First-principles data

DFT (PBEsol) gives O3 Sr1 Zn2 in Immm a lowest zone-center optical phonon frequency (negative if imaginary) of 85.39 1/cm, a mean electronic dielectric constant ε∞ of 4.649 and a static refractive index n(0) averaged over directions of 2.156. PET-OMat-S (machine-learned potential) gives Mg6 N1 Zn2 in Fm-3m a lowest zone-center optical phonon frequency (negative if imaginary) of 71.66 1/cm.